- HZO (#7), complex formed by a substitutional Y impurity at the Hf site and a substitutional Al impurity at the Hf site, polar orthorhombic phase, Hf and Zr in alternate (001) planes, charge -1, spin 1/2, about C1 symmetry, nucleus: Y with 7 O at 2.14 to 2.56 Å, part of the defect, 2.56 Å from the atom with the most spin: HSE06 hybrid DFT (remark: this charge is never the stable one; the isotropic part lacks core polarization) isotropic ⁸⁹Y hyperfine coupling a -0.08 MHz, axial ⁸⁹Y hyperfine coupling b (A∥ = a + 2b) -0.94 MHz